Q: What does DFT-PBE give for nickel silicide (NiSi₂) in P3̄m1 (in the unit cell of NiAl₂) (remark: doubtful)?
A: The mean magnitude of the group velocity on the Fermi surface is 7.726 10⁵ m/s.

Q: What does PBE+U give for copper nickel indium fluoride (Cu₂NiInF₇) in Imma?
A: The volume per atom is 13.5 Å3/atom.

Q: What does MS2 give for Cu₅NiSn₂ intermetallic in Amm2 (ε_biax = -1% in the (010) plane)?
A: The calculated band gap Eg is 0.00 eV.

Task: estimate the AM05 result for iron nickel aluminum antimonide (Fe₃Ni₃AlSb) in Amm2 (ε_biax = -0.75% in the (001) plane).
Answer: mean density of states in a window of roughly ±0.2 eV centred on EF 0.802 states/eV per atom, spin polarization near the Fermi level -29.23 % and maximum spin magnetic moment on a single atom 1.968 μB

Q: What does GFN1-xTB (tight binding) give for a sheet of Ge?
A: The calculated band gap Eg is 0.00 eV.

Task: estimate the PET-OMAD-S (machine-learned potential) result for gallium aluminum arsenide (Ga₂AlAs₃) in Imm2 (+3% strain along the [010] axis, no transverse cell relaxation).
Answer: strain-induced change in total energy 7.296 meV atom⁻¹ and stress along the uniaxial loading direction (positive for tension) 3.336 GPa

Task: estimate the DFT (r2SCAN) result for magnesium manganese telluride (MgMnTe₂) in P4̄m2 (+2.4% [001] uniaxial strain).
Answer: net magnetization 0.00 μB/atom

Task: estimate the DFT (r2SCAN) result for hafnium titanium silicide (HfTi₃Si₄) in P2₁/m (-1.5% [100] uniaxial strain).
Answer: d_max from Ti to its first coordination shell 2.818 Å and average lateral strain 0.355 %

Q: What does PBE+D3(BJ) give for Bi3SbTe6 in Pm (+4.5% biaxial strain in the (001) plane) (remark: doubtful: the gap is so narrow that the bands may be crossed or inverted)?
A: The calculated direct gap Eg,dir is 0.033 eV.

Task: estimate the CHGNet 0.3.0 (machine-learned potential) result for CdZnSSe in P3m1 (ε_biax = -1% in the (0001) plane).
Answer: strain-induced change in total energy 1.331 meV atom⁻¹ and mean in-plane normal stress in the tension-positive convention -0.757 GPa

Q: What does DFT-PBEsol give for alpha-V2O5 in Pmmn?
A: The hole effective mass mh* harmonically averaged over directions is 2.499 m_0.

Task: estimate the WC result for potassium lanthanum tin oxide (KLaSn₂O₆) in P4/mmm (under 10 GPa pressure).
Answer: calculated band gap Eg 2.23 eV

Task: estimate the DFT (r2SCAN) result for In2PbHfO4 in P-3m1 (remark: doubtful: it relaxed to a cell whose proportions differ from the given one's by over 8%).
Answer: mean density of states in a window of roughly ±0.2 eV centred on EF 0.256 states/eV per atom

Task: estimate the DFT-PBEsol result for titanium niobium chromium nitride (Ti₃Nb₂Cr₃N₈) in Pm ((010)-plane biaxial strain: +3.6%, cell clamped out of plane).
Answer: mean nearest-neighbor separation 2.094 Å, d_min(Ti–first shell) 2.048 Å and d_max from Ti to its first coordination shell 2.277 Å

Q: What does PET-OMAD-S (machine-learned potential) give for tantalum tungsten hafnium carbide (Ta₄WHfC₆) in P3m1?
A: The volume per atom is 11.0 Å3/atom.

Q: What does optB88-vdW give for lead hafnium niobium oxide (Pb₂HfNbO₆) in P4/mmm (+6.75% shear deformation between [110] and [001])?
A: The mean density of states in a window of roughly ±0.2 eV centred on EF is 0.302 states/eV per atom.

Q: What does DFT (LDA) give for vanadium tin sulfide (VSn₂S₆) in P3̄m1 (remark: doubtful: it includes the strain energy of another functional's geometry)?
A: The formation energy from the elements is -0.59 eV/atom.

Task: estimate the PET-OMat-S (machine-learned potential) result for yttrium scandium indium nitride (YSc₂In₂N₅) in R3m.
Answer: single-crystal elastic constant C44 91.65 GPa, polycrystalline Poisson's ratio ν (Hill average) 0.243, longitudinal wave velocity of the polycrystalline aggregate 7.037 km s⁻¹, aggregate shear-wave velocity VS 4.097 km s⁻¹ and Debye temperature ΘD from the average sound velocity 579.2 K

Task: estimate the DFT (LDA) result for Mo₄S₅Se₃ in Pm ((001)-plane biaxial strain: -2.4%, cell clamped out of plane).
Answer: calculated band gap Eg 0.73 eV

Task: estimate the PET-OMat-S (machine-learned potential) result for CuAl₅ intermetallic in Pmmn.
Answer: min. optical phonon freq. at Γ (imag. as negative) -29.32 cm^-1

Task: estimate the SCAN result for sodium cesium sulfide (Na₂CsS₃) in Amm2.
Answer: calculated band gap Eg 1.57 eV

Q: What does GFN1-xTB (tight binding) give for Al₅SbAs₄ in R3m (remark: without LO-TO splitting)?
A: The highest-frequency Γ mode without LO–TO splitting is 408 cm^-1.

Task: estimate the DFT-PBEsol result for TaCuAl10 in R-3 (+1% uniaxial strain along [0001]).
Answer: mean density of states in a window of roughly ±0.4 eV centred on EF 0.436 states/eV per atom, strain-induced change in total energy 0.641 meV atom⁻¹ and stress along the uniaxial loading direction (positive for tension) 1.222 GPa

Task: estimate the DFT-PBEsol result for a nanosheet of niobium molybdenum selenide (NbMoSe₄).
Answer: mean density of states in a window of roughly ±0.2 eV centred on EF 0.669 states/eV per atom